Simulation summary

Q: What does LDA give for the tetragonal Sr4Bi2O(100) surface (I4mm) (slab thickness = 5.0 Å)?
A: The IP is 2.06 eV.

Task: estimate the r²SCAN result for the (010) surface of Na2CrF4 (P21/c) (18.7 Å film).
Answer: IP 2.76 eV

Q: What does GGA-PBEsol give for the monoclinic Bi3PS3(010) surface (P21/m) (slab thickness = 10.2 Å)?
A: The IP is 4.77 eV.

Q: What does TASK give for the monoclinic Sc5Ga2N7(001) surface (C2/m) (slab thickness = 13.7 Å)?
A: The IP is 3.27 eV.

Task: estimate the r²SCAN result for the (0001) surface of hexagonal LaBr3 (P63/m) (15.6 Å film).
Answer: IP 6.83 eV

Task: estimate the HSE result for the monoclinic Hg2InSe(110) surface (C2/m) (slab thickness = 3.9 Å).
Answer: IP 4.80 eV

Q: What does r2SCAN+D4 give for a 2D form of rhombohedral BiSbSeTe2 (R-3m) (N = 2 layers)?
A: The IP is 5.21 eV.

Task: estimate the HSE03 result for a 2D form of triclinic PdSe6I2 (P-1) (N = 3 layers).
Answer: IP 6.08 eV

Task: estimate the r²SCAN result for the trigonal TlMnSbI6(11-20) surface (P312) (slab thickness = 3.8 Å).
Answer: IP 6.15 eV

Task: estimate the r²SCAN result for a 2D form of Bi2Sb4S4Te5.
Answer: IP 5.25 eV

Task: estimate the vdW-DF-cx result for a slab cut parallel to the (010) plane of Sr2Zn3O5 (slab thickness of about 8 Å, surface indexed in the ordered cell).
Answer: IP 4.24 eV

Task: estimate the HSEsol result for a slab cut parallel to the (110) plane of magnesium dicarbide (approx. thickness 14 Å, Ge instead of the outermost C).
Answer: IP 5.89 eV